Calculated properties

(100)-oriented CaMnAsH surface (space group #129), 3.8 Å thick film by PBEsol+DMFT => max. long-lived d moment (PM state) 3.434 Bohr magnetons, max. d-shell μ_inst 3.600 Bohr magnetons
YZrMo4 (space group #216), point defect V_Y×, 24-atom host supercell by r2SCAN+D3(BJ)-ATM => density of states within about 0.4 eV of the Fermi energy 1.007 states/eV per atom
Mg2FeTaO6 (space group #146) by SOGGA (remark: not the ground state) => largest atomic spin magnetic moment 3.965 Bohr magnetons
Bi2Sb4S4Te5, point defect Sn_Bi (next to 2 S and 4 Te) in a sheet, 1 out of 4 by r²SCAN (remark: doubtful: the moment doesn't fit the electron count, so bands are partly filled on this k-mesh) => net μ_spin per cell 0.666 Bohr magnetons, largest atomic spin magnetic moment 0.091 Bohr magnetons
In2AsSb (space group #6), point defect Sb_In× (site 3 of 6), 24-atom host supercell by B1WC => calculated E_gap (HOMO-LUMO) 0.000 eV
(001)-oriented TiPdSi surface (space group #62), 3.7 Å thick film by r²SCAN => E_surf 2.21 J/m²
Mg2Pd5P2 (space group #123), point defect Au_Pd (14-fold site), 1 out of 20 by GGA-PBEsol => density of states within about 0.4 eV of the Fermi energy 0.239 states/eV per atom
calcium tin oxide (space group #14), point defect V_Ca×, 40-atom cell, chemical potentials of the pure elements by r²SCAN (remark: doubtful: it includes the strain energy of another functional's geometry) => formation energy 9.87 eV
MgLa2Ir4Si3 (space group #21), point defect Au_Ir (site 2 of 3), 1 out of 12 by r²SCAN => density of states within about 0.4 eV of the Fermi energy 0.530 states/eV per atom
Rh4CuZnGa2 (space group P4/mmm), Sn substituting for Ga (site 2 of 2), 1 in 8 by HSE => density of states within about 0.4 eV of the Fermi energy 0.337 states/eV per atom
MgVF6 (space group #148), neutral vanadium antisite on the Mg site, 32-atom cell, chemical potentials of the pure elements by optB88-vdW (remark: doubtful: it includes the strain energy of another functional's geometry) => formation energy 1.43 eV
LaYO3 (space group P-6m2), N substituting for O, 1 in 18 by GGA-PBEsol => net μ_spin per cell 1 Bohr magnetons, largest atomic spin magnetic moment 0.692 Bohr magnetons
CoCu2Al2 (space group #107), point defect Mn_Co, 1 out of 5 by r²SCAN => unit cell dimension a 2.954 Å, c 14.22 Å, average of the 14 shortest interatomic distances from the doping site 2.683 Å, volumetric strain based on volume per atom 1.598 %
Pd2Au8Ag, (110) film, about 8 Å thick (on the ordered crystal's own axes) by GGA-PBEsol => vacuum work function 5.12 eV
Sc2AsTe (space group #166), point defect Cl_Te, 1 out of 7 by HSE => density of states within about 0.4 eV of the Fermi energy 0.375 states/eV per atom
Sc8C3O (space group #166), point defect V_Sc× (next to 2 C and 1 O), 48-atom host supercell by HISS => density of states within about 0.4 eV of the Fermi energy 0.342 states/eV per atom
SrMg2YAu4 (space group #166), point defect V_Mg×, 32-atom cell, chemical potentials of the pure elements by HSE (remark: doubtful: it includes the strain energy of another functional's geometry) => formation energy 1.36 eV
Ti2NbCo3 (space group Imma) by HSE => density of states within about 0.4 eV of the Fermi energy 0.350 states/eV per atom
CdZn5S2Se4 (space group #1), point defect Ag_Zn (site 5 of 5), 1 out of 10 by DD-RSH-CAM => calculated max. energy gap near EF 2.229 eV, calculated E_gap (HOMO-LUMO) 0.000 eV
Zr2VCo3 (space group #166) by AM05 => calculated VBM–CBM gap 0.00 eV
In5GaP3As3 (space group #6), point defect Ga_P× (site 2 of 3), 24-atom cell, chemical potentials of the pure elements by SOGGA (remark: doubtful) => formation energy 1.81 eV
Sc2I3 (space group #12) by rVV10 => B0 20 GPa
(10-10)-oriented RuIr surface (space group #164), 7.0 Å thick film by optB88-vdW (remark: doubtful: it includes the strain energy of another functional's geometry) => E_surf 2.97 J/m²
RhZn7 (space group #225), point defect Ir_Rh, 1 out of 4 by r2SCAN+SOC => density of states within about 0.4 eV of the Fermi energy 0.327 states/eV per atom